ordered Ta₀.₄Nb₀.₆P (Immm)
functional: PW91
density of states within about 0.2 eV of the Fermi energy: 0.656 states/eV per atom